DFT results

According to r²SCAN+U, Sr₂CoSbO₆ (I4/mmm) has a per-atom electron population of the occupied O(2p) states of 5.2 and an O 2p-band center vs. VBM (occupied states) of -2.24 eV. According to HSE06, MoHS (P2₁/m) has a computed band gap of 0.00 eV.